Relaxed structures from a DFT study of Sn on Ga's site at the Ga core of the Frank partial of vacancy type in GaAs (F-43m)

They can include metastable forms and reference structures, such as a clean host or a free molecule. Learned potentials proposed many of the starting structures, and made any amorphous part.

The defect in the dipole's cell (As308Ga307Sn, net moment 1 μB), relaxed in r2SCAN:
616
Lattice="21.3215 -21.2769 -1.8854 20.0624 21.2769 1.9412 0 0 16.0337" pbc="T T T"
As 23.97 -11.871 0.049
Ga 26.29 -11.037 0.026
As 26.293 -8.578 0.028
Ga 21.701 -7.748 0.047
Ga 28.542 -7.609 0.002
As 33.088 -7.494 0.017
Ga 7.862 -6.636 0.046
As 21.703 -5.304 0.044
As 28.49 -5.19 -0.005
Ga 23.999 -4.529 0.018
As 7.912 -4.167 0.034
Ga 30.631 -4.051 0.048
Ga 10.275 -3.614 -0.03
Ga 3.352 -2.954 0.033
As 24.069 -2.097 -0.007
As 3.496 -0.469 0.045
As 19.108 -18.338 0.097
Ga 21.494 -17.575 0.097
As 21.584 -15.113 0.075
Ga 23.941 -14.334 0.06
Ga 16.962 -14.078 0.081
As 17.008 -11.618 0.072
Ga 19.353 -10.938 0.065
Ga 12.428 -10.395 0.081
As 19.38 -8.491 0.06
As 12.444 -7.942 0.091
Ga 14.813 -7.385 0.06
Ga 35.279 -6.275 0.053
As 14.845 -4.955 0.06
Ga 17.191 -4.326 0.065
As 35.291 -3.742 0.052
Ga 37.647 -2.848 0.06
As 17.244 -1.909 0.089
Ga 19.559 -1.172 0.067
Ga 12.699 -0.594 0.094
As 37.717 -0.352 0.055
Ga 14.956 2.114 0.215
Sn 29.887 -1.687 0.848
As 12.601 1.737 0.87
Ga 9.473 7.562 1.785
As 7.358 6.183 1.938
As 14.096 7.646 1.923
As 9.533 10.019 1.875
Ga 11.695 11.301 1.902
Ga 27.458 -14.291 2.035
As 27.471 -11.79 2.039
Ga 29.683 -10.632 2.015
As 29.756 -8.171 2.03
Ga 25.14 -7.777 2.034
As 25.115 -5.329 2.029
Ga 27.365 -4.42 2.006
As 4.503 -3.833 2.035
Ga 6.892 -3.164 2.036
As 27.455 -1.981 1.979
Ga 23.015 -1.249 2.038
As 7.17 -0.65 2.024
Ga 4.812 0.32 2.023
As 22.989 1.178 2.041
Ga 25.297 1.945 2.029
As 4.968 2.821 2.012
Ga 7.375 3.607 2.018
As 32.194 3.592 2.042
Ga 34.58 4.079 2.035
As 25.306 4.355 2.024
As 18.539 4.523 2.042
Ga 27.648 4.931 2.028
Ga 20.827 5.302 2.025
As 34.67 6.555 2.019
As 27.724 7.365 2.011
As 20.846 7.742 1.994
Ga 30.1 7.876 2.015
Ga 23.16 8.479 1.999
Ga 16.339 8.579 1.963
As 30.122 10.331 2.004
As 23.187 10.923 1.985
As 16.309 11.021 1.951
Ga 25.526 11.607 1.993
Ga 18.613 11.865 1.966
As 25.561 14.054 1.981
As 18.637 14.321 1.958
Ga 20.977 15.105 1.969
As 21.044 17.565 1.962
As 22.68 -18.404 2.106
Ga 17.943 -17.484 2.102
As 25.117 -15.146 2.068
As 18.066 -15.004 2.085
Ga 20.426 -14.274 2.081
As 20.479 -11.811 2.069
As 13.549 -11.321 2.076
Ga 22.813 -11.045 2.056
Ga 15.902 -10.705 2.077
As 22.833 -8.59 2.05
As 15.924 -8.256 2.076
As 8.956 -7.561 2.058
Ga 18.272 -7.616 2.067
Ga 11.306 -6.959 2.066
Ga 31.934 -6.902 2.055
As 18.297 -5.18 2.069
As 11.321 -4.476 2.071
Ga 20.611 -4.448 2.055
As 31.965 -4.425 2.064
Ga 13.73 -4.112 2.066
Ga 34.071 -2.962 2.055
As 20.701 -2.013 2.058
As 13.703 -1.718 2.073
Ga 16.08 -1.076 2.078
As 34.069 -0.293 2.051
Ga 38.956 0.458 2.058
Ga 31.952 1.143 2.063
As 16.258 1.314 2.09
Ga 18.525 2.093 2.059
Ga 13.996 5.254 2.126
As 11.571 4.74 2.535
As 12.745 1.498 3.384
Ga 29.966 -1.646 3.675
As 10.85 6.877 3.662
Ga 12.9 8.267 3.905
As 12.894 10.699 3.925
As 15.151 14.243 3.947
Ga 26.278 -11.032 4.044
As 26.286 -8.569 4.043
As 12.447 -7.93 4.048
Ga 28.518 -7.56 4.024
As 28.472 -5.15 4.035
Ga 30.579 -3.955 4.03
Ga 3.353 -2.957 4.031
Ga 19.56 -1.166 4.047
As 3.501 -0.473 4.003
Ga 1.164 0.399 4
Ga 35.368 0.523 4.042
As 26.406 1.16 4.049
Ga 21.863 2.018 4.048
Ga 15.042 2.108 4.025
As 8.553 2.614 4.046
As 35.624 3.059 4.042
Ga 3.749 3.654 3.998
As 21.916 4.452 4.036
Ga 24.224 5.189 4.044
Ga 17.433 5.345 4.044
As 31.211 6.969 4.033
Ga 33.579 7.498 4.028
As 24.273 7.62 4.003
As 17.44 7.778 3.987
Ga 26.61 8.279 3.994
Ga 19.736 8.585 3.998
As 26.64 10.713 3.991
As 19.749 11.034 3.977
Ga 29.013 11.257 4.006
Ga 15.131 11.763 3.954
Ga 22.075 11.797 3.986
As 22.119 14.254 3.976
Ga 24.472 14.971 3.986
Ga 17.468 15.129 3.96
As 17.505 17.599 3.954
Ga 19.873 18.401 3.962
As 19.971 20.878 3.953
As 19.11 -18.339 4.109
Ga 21.496 -17.579 4.111
As 21.583 -15.115 4.088
Ga 23.939 -14.337 4.076
Ga 16.949 -14.096 4.087
As 23.964 -11.871 4.063
As 17.004 -11.632 4.078
Ga 19.35 -10.943 4.073
Ga 12.435 -10.383 4.065
As 19.383 -8.493 4.069
Ga 21.706 -7.748 4.059
As 33.101 -7.52 4.072
Ga 14.812 -7.364 4.086
Ga 7.855 -6.632 4.062
Ga 35.283 -6.278 4.064
As 21.716 -5.302 4.058
As 14.837 -4.928 4.093
Ga 24.016 -4.528 4.052
Ga 17.188 -4.322 4.074
As 7.897 -4.16 4.065
As 35.29 -3.743 4.062
Ga 37.645 -2.847 4.07
As 24.136 -2.095 4.053
As 17.245 -1.904 4.061
Ga 26.419 -1.216 4.136
Ga 12.703 -0.787 4.132
As 37.715 -0.35 4.06
Ga 8.244 0.113 4.148
As 30.604 0.61 4.055
As 19.563 1.264 4.088
As 28.746 4.124 4.052
As 15.172 4.5 4.086
Ga 31.129 4.519 4.068
Ga 10.265 -3.639 4.177
Ga 11.027 3.088 4.25
As 10.348 -1.22 4.814
Ga 28.607 1.837 4.827
Ga 9.559 7.32 5.786
As 9.597 9.866 5.832
As 7.347 6.146 5.901
As 13.996 7.516 5.94
Ga 11.699 11.27 5.942
Ga 27.493 -14.31 6.047
As 27.487 -11.802 6.035
Ga 29.714 -10.668 5.953
As 29.77 -8.187 6
Ga 31.893 -6.799 6.042
As 4.467 -3.847 6.045
Ga 22.968 -1.262 6.046
Ga 4.664 0.341 6.033
As 22.948 1.167 6.047
Ga 25.23 1.913 6.05
As 4.951 2.822 6.002
Ga 7.375 3.599 6.019
Ga 34.538 4.039 6.047
As 25.344 4.343 6.033
Ga 27.673 5.064 6.032
Ga 20.809 5.293 6.04
As 34.654 6.524 6.033
As 27.71 7.462 6.019
As 20.858 7.735 5.999
Ga 30.102 7.901 6.03
Ga 16.251 8.511 5.981
Ga 23.169 8.481 6.005
As 30.129 10.35 6.016
As 23.188 10.923 5.992
As 16.284 10.975 5.964
Ga 25.531 11.588 6.001
Ga 18.592 11.842 5.977
As 25.56 14.041 5.994
As 18.628 14.306 5.967
Ga 20.969 15.097 5.975
As 21.043 17.56 5.966
As 22.692 -18.403 6.119
Ga 17.937 -17.485 6.109
As 25.136 -15.146 6.077
As 18.06 -15.006 6.094
Ga 20.42 -14.273 6.089
As 20.477 -11.81 6.078
As 13.534 -11.31 6.082
Ga 22.811 -11.039 6.067
Ga 15.896 -10.725 6.082
As 22.839 -8.582 6.063
As 15.922 -8.281 6.077
Ga 25.148 -7.758 6.051
As 8.969 -7.566 6.065
Ga 18.266 -7.624 6.074
Ga 11.355 -7.087 6.079
As 25.147 -5.31 6.056
As 18.288 -5.191 6.074
As 11.407 -4.66 6.084
Ga 20.601 -4.457 6.062
Ga 27.398 -4.364 6.073
As 31.893 -4.278 6.056
Ga 13.742 -4.008 6.099
Ga 6.833 -3.164 6.066
Ga 34.073 -2.951 6.06
As 20.655 -2.023 6.059
As 27.743 -1.955 6.101
As 13.85 -1.565 6.138
Ga 16.199 -1.033 6.079
As 6.921 -0.634 6.085
As 34.14 -0.33 6.06
Ga 38.964 0.457 6.066
Ga 31.967 0.906 6.084
As 16.056 1.368 6.131
Ga 18.389 2.109 6.075
As 32.166 3.442 6.054
As 18.509 4.535 6.068
Ga 13.899 5.069 6.072
As 12.108 3.428 6.384
As 10.378 -1.184 7.34
Ga 28.605 1.819 7.301
As 10.706 6.854 7.843
Ga 12.837 8.18 7.943
As 12.888 10.637 7.949
Ga 26.288 -11.038 8.045
As 26.292 -8.582 8.048
Ga 28.54 -7.617 8.027
As 28.523 -5.213 8.04
Ga 10.275 -3.613 7.986
Ga 29.534 -1.699 8.024
Ga 26.346 -1.27 8.032
Ga 8.331 0.209 7.964
Ga 1.162 0.401 8.039
As 30.536 0.497 8.049
As 26.391 1.124 8.039
As 19.567 1.26 8.047
As 8.584 2.821 8.046
As 35.62 3.049 8.049
Ga 3.769 3.655 8.007
As 28.733 4.121 8.02
As 21.922 4.452 8.038
Ga 31.12 4.489 8.039
Ga 24.226 5.193 8.018
As 31.207 6.947 8.029
Ga 33.568 7.501 8.032
As 24.268 7.623 8.016
As 17.448 7.778 7.982
Ga 26.607 8.276 8.039
Ga 19.742 8.583 7.992
As 26.636 10.709 8.017
As 19.749 11.031 7.982
Ga 29.006 11.256 8.017
Ga 15.115 11.748 7.961
Ga 22.073 11.793 7.992
As 15.148 14.237 7.959
As 22.11 14.248 7.983
Ga 24.458 14.961 7.991
Ga 17.467 15.126 7.968
As 17.508 17.599 7.961
Ga 19.88 18.404 7.97
As 19.996 20.882 7.961
As 19.107 -18.34 8.114
Ga 21.493 -17.576 8.114
As 21.583 -15.114 8.092
Ga 23.94 -14.335 8.078
Ga 16.943 -14.099 8.098
As 23.969 -11.872 8.066
As 16.998 -11.634 8.089
Ga 19.344 -10.947 8.082
Ga 12.426 -10.399 8.098
As 19.376 -8.498 8.078
As 12.442 -7.945 8.108
Ga 21.697 -7.753 8.068
As 33.074 -7.463 8.053
Ga 14.81 -7.387 8.076
Ga 7.862 -6.634 8.063
Ga 35.276 -6.265 8.071
As 21.702 -5.31 8.066
As 14.842 -4.957 8.076
Ga 23.999 -4.536 8.058
Ga 17.187 -4.327 8.079
As 7.912 -4.165 8.051
Ga 30.559 -3.87 8.062
As 35.283 -3.737 8.072
Ga 3.353 -2.954 8.05
Ga 37.641 -2.85 8.076
As 24.069 -2.106 8.059
As 17.233 -1.91 8.096
Ga 19.543 -1.171 8.071
Ga 12.698 -0.593 8.107
As 3.497 -0.469 8.062
As 37.716 -0.353 8.073
Ga 35.368 0.516 8.074
Ga 21.865 2.017 8.05
As 15.112 4.517 8.117
Ga 17.388 5.347 8.077
Ga 14.955 2.114 8.23
Ga 10.731 4.349 8.161
As 12.6 1.738 8.885
Ga 9.473 7.566 9.8
As 14.1 7.642 9.947
As 9.533 10.025 9.888
Ga 11.688 11.324 9.929
Ga 29.69 -10.63 10.03
As 29.767 -8.17 10.045
Ga 27.416 -4.372 10.035
As 27.728 -1.945 10.043
Ga 22.946 -1.244 10.046
As 7.171 -0.65 10.041
Ga 4.813 0.32 10.04
Ga 25.3 1.948 10.048
As 4.968 2.821 10.029
Ga 7.375 3.608 10.035
Ga 34.537 4.032 10.05
As 25.298 4.357 10.04
Ga 27.642 4.927 10.043
Ga 20.825 5.304 10.04
As 7.359 6.184 9.954
As 34.648 6.52 10.036
As 27.722 7.362 10.027
As 20.845 7.744 10.009
Ga 30.099 7.87 10.033
Ga 23.158 8.483 10.015
Ga 16.341 8.579 9.981
As 30.12 10.327 10.022
As 23.186 10.926 10.001
As 16.311 11.021 9.971
Ga 25.525 11.608 10.009
Ga 18.615 11.864 9.984
As 25.56 14.056 9.998
As 18.639 14.321 9.976
Ga 20.978 15.105 9.987
As 21.045 17.565 9.98
As 22.68 -18.405 10.123
Ga 17.938 -17.487 10.116
As 25.118 -15.146 10.084
As 18.062 -15.009 10.102
Ga 20.423 -14.274 10.097
Ga 27.459 -14.29 10.051
As 20.478 -11.812 10.085
As 27.474 -11.789 10.055
As 13.543 -11.334 10.091
Ga 22.815 -11.042 10.072
Ga 15.895 -10.715 10.092
As 22.841 -8.584 10.068
As 15.917 -8.265 10.091
Ga 25.15 -7.759 10.053
As 8.955 -7.561 10.074
Ga 18.264 -7.623 10.083
Ga 11.305 -6.959 10.082
Ga 31.896 -6.79 10.059
As 25.154 -5.31 10.052
As 18.286 -5.187 10.084
As 11.319 -4.476 10.087
Ga 20.598 -4.453 10.07
As 31.898 -4.282 10.06
Ga 13.728 -4.113 10.082
As 4.504 -3.832 10.052
Ga 6.892 -3.163 10.053
Ga 34.057 -2.936 10.069
As 20.651 -2.017 10.067
As 13.697 -1.718 10.088
Ga 16.073 -1.077 10.089
As 34.067 -0.306 10.066
Ga 38.955 0.457 10.074
Ga 31.867 0.984 10.064
As 22.984 1.182 10.056
As 16.255 1.313 10.104
Ga 18.521 2.094 10.073
As 32.153 3.471 10.053
As 18.538 4.523 10.057
Ga 13.998 5.25 10.147
As 11.571 4.742 10.554
As 12.745 1.498 11.4
As 10.849 6.881 11.678
Ga 12.899 8.272 11.923
As 12.894 10.705 11.941
Ga 28.516 -7.59 12.036
As 28.51 -5.197 12.036
Ga 30.548 -3.859 12.043
Ga 3.353 -2.957 12.048
As 24.045 -2.11 12.034
Ga 26.318 -1.28 12.049
As 3.502 -0.473 12.02
Ga 1.164 0.399 12.016
Ga 15.043 2.104 12.043
Ga 3.749 3.654 12.015
As 31.206 6.939 12.042
Ga 33.57 7.483 12.041
As 24.269 7.625 12.019
As 17.442 7.776 12.005
Ga 26.608 8.28 12.007
Ga 19.737 8.585 12.016
As 26.639 10.714 12.007
As 19.75 11.034 11.995
Ga 29.012 11.258 12.02
Ga 15.132 11.768 11.971
Ga 22.076 11.797 12.004
As 15.15 14.247 11.963
As 22.12 14.254 11.993
Ga 24.472 14.971 12.004
Ga 17.467 15.129 11.977
As 17.504 17.598 11.969
Ga 19.872 18.401 11.978
As 19.971 20.878 11.97
As 19.109 -18.34 12.124
Ga 21.495 -17.58 12.127
As 21.581 -15.117 12.103
Ga 23.937 -14.34 12.092
Ga 16.944 -14.102 12.104
As 23.961 -11.876 12.079
As 16.999 -11.638 12.094
Ga 26.275 -11.039 12.059
Ga 19.345 -10.949 12.089
Ga 12.433 -10.386 12.079
As 26.282 -8.581 12.058
As 19.376 -8.5 12.085
As 12.444 -7.932 12.063
Ga 21.698 -7.756 12.072
As 33.081 -7.478 12.059
Ga 14.808 -7.367 12.101
Ga 7.855 -6.632 12.079
Ga 35.279 -6.268 12.078
As 21.702 -5.314 12.07
As 14.831 -4.931 12.109
Ga 23.999 -4.54 12.051
Ga 17.181 -4.324 12.089
As 7.897 -4.16 12.082
As 35.286 -3.738 12.069
Ga 37.642 -2.849 12.084
As 17.225 -1.906 12.077
Ga 29.511 -1.699 12.125
Ga 19.532 -1.164 12.061
As 37.713 -0.352 12.076
As 30.535 0.487 12.079
Ga 35.365 0.517 12.058
As 26.388 1.116 12.052
As 19.556 1.266 12.103
Ga 21.856 2.022 12.059
As 8.553 2.614 12.063
As 35.618 3.05 12.057
As 28.73 4.11 12.066
As 15.175 4.495 12.105
As 21.912 4.456 12.051
Ga 31.117 4.479 12.064
Ga 24.219 5.195 12.056
Ga 17.435 5.343 12.062
Ga 10.265 -3.638 12.194
Ga 12.705 -0.786 12.15
Ga 8.245 0.113 12.166
Ga 11.027 3.089 12.267
As 10.349 -1.22 12.833
Ga 28.6 1.811 12.805
Ga 9.56 7.322 13.803
As 9.599 9.871 13.849
As 7.348 6.146 13.917
Ga 11.689 11.3 13.944
Ga 29.717 -10.673 13.975
As 29.773 -8.192 14.018
Ga 27.391 -4.368 14.011
As 31.905 -4.272 14.042
As 27.683 -1.959 13.974
Ga 22.929 -1.259 14.039
Ga 4.664 0.341 14.05
Ga 25.22 1.915 14.034
As 4.951 2.822 14.018
Ga 7.375 3.6 14.035
As 25.339 4.344 14.04
Ga 27.667 5.066 14.043
As 34.649 6.516 14.048
As 13.999 7.513 13.952
As 27.708 7.463 14.031
As 20.858 7.734 14.017
Ga 30.102 7.896 14.034
Ga 16.252 8.511 13.997
Ga 23.17 8.481 14.023
As 30.128 10.346 14.027
As 23.188 10.923 14.01
As 16.285 10.975 13.979
Ga 25.531 11.587 14.017
Ga 18.593 11.842 13.994
As 25.56 14.041 14.011
As 18.628 14.305 13.983
Ga 20.97 15.097 13.993
As 21.043 17.56 13.983
As 22.691 -18.403 14.135
Ga 17.94 -17.483 14.124
As 25.136 -15.147 14.093
As 18.062 -15.003 14.111
Ga 20.422 -14.273 14.105
Ga 27.493 -14.311 14.064
As 20.477 -11.81 14.095
As 27.488 -11.804 14.051
As 13.535 -11.305 14.097
Ga 22.811 -11.041 14.083
Ga 15.897 -10.723 14.097
As 22.837 -8.584 14.077
As 15.921 -8.28 14.093
Ga 25.145 -7.762 14.061
As 8.97 -7.568 14.081
Ga 18.265 -7.625 14.089
Ga 11.355 -7.087 14.096
Ga 31.895 -6.8 14.053
As 25.142 -5.315 14.056
As 18.283 -5.192 14.089
As 11.407 -4.66 14.102
Ga 20.595 -4.459 14.073
Ga 13.742 -4.009 14.117
As 4.467 -3.848 14.062
Ga 6.833 -3.164 14.083
Ga 34.086 -2.948 14.077
As 20.627 -2.025 14.07
Ga 16.2 -1.035 14.105
As 6.921 -0.635 14.102
As 34.142 -0.334 14.078
Ga 38.963 0.456 14.081
Ga 31.957 0.875 14.054
As 22.939 1.17 14.057
Ga 18.389 2.108 14.094
As 32.156 3.422 14.059
Ga 34.53 4.029 14.06
As 18.51 4.534 14.087
Ga 13.901 5.066 14.088
Ga 20.81 5.292 14.059
As 13.851 -1.565 14.159
As 16.057 1.367 14.15
As 12.108 3.426 14.401
Ga 28.578 1.844 15.28
As 10.379 -1.185 15.36
Ga 26.334 -1.23 15.932
As 10.705 6.854 15.859
Ga 12.836 8.183 15.949
As 12.885 10.642 15.945
Ga 8.331 0.209 15.981
As 26.381 1.15 16.037
Ga 3.769 3.654 16.024
As 28.733 4.135 16.033
Ga 31.122 4.508 16.038
Ga 24.229 5.188 16.033
As 31.208 6.961 16.037
Ga 33.572 7.507 16.044
As 24.27 7.619 16.033
As 17.449 7.777 15.999
Ga 19.742 8.583 16.01
As 26.637 10.708 16.033
As 19.749 11.031 16
Ga 29.007 11.254 16.031
Ga 15.114 11.749 15.974
Ga 22.073 11.792 16.01
As 15.147 14.237 15.969
As 22.11 14.247 16.001
Ga 24.458 14.96 16.008
Ga 17.466 15.126 15.983
As 17.507 17.599 15.976
Ga 19.88 18.404 15.985
As 19.996 20.882 15.977
Ga 1.161 0.401 16.055
Ga 35.37 0.521 16.095
As 30.586 0.665 16.101
As 19.569 1.258 16.067
Ga 21.867 2.015 16.067
As 8.584 2.821 16.063
As 35.622 3.056 16.066
As 21.925 4.449 16.057
As 15.113 4.516 16.133
Ga 17.389 5.347 16.095
Ga 26.609 8.275 16.054
Ga 10.731 4.349 16.177
